Simulation summary

DFT-r2SCAN gives YScTl2Se4 (P2/m) a transverse speed of sound in a polycrystal of 2.034 km/s and an elastic Debye temperature of 222.3 K.
DFT-PBEsol gives Al5N3As2 (C2) a transverse speed of sound in a polycrystal of 4.178 km/s and an elastic Debye temperature of 571.2 K.
DFT-r2SCAN predicts that ordered In0.5Sc0.5N (Pmc2_1) has a transverse speed of sound in a polycrystal of 3.023 km/s and an elastic Debye temperature of 410.1 K.
MACE-MPA-0 (machine-learned potential) predicts that KGaGeO4 (C2) has a transverse speed of sound in a polycrystal of 2.589 km/s and an elastic Debye temperature of 334.0 K.
DFT-PBEsol predicts that Rb2GeSb2 (Ibam) has a transverse speed of sound in a polycrystal of 1.201 km/s and an elastic Debye temperature of 118.1 K.
DFT-PBEsol gives ScAuSn (Pnma) a transverse speed of sound in a polycrystal of 1.724 km/s and an elastic Debye temperature of 211.5 K.
DFT-PBEsol gives V2CoNi3 (P4/mmm) a transverse speed of sound in a polycrystal of 3.447 km/s and an elastic Debye temperature of 514.8 K.
PET-OMAD-S (machine-learned potential) predicts that Tl2YBiS4 (Imma) has a transverse speed of sound in a polycrystal of 1.711 km/s and an elastic Debye temperature of 196.0 K.